Calculations on lead scandium niobate (space group Amm2, orthorhombic) with PBEsol (remark: without LO-TO splitting) yield a maximum zone-center phonon frequency (no LO-TO splitting) of 730 cm⁻¹.